{"formula": "BiAuRb2", "sg": "Cmcm", "xc": "r²SCAN", "magnetic moment per atom [μB/atom]": 0.0}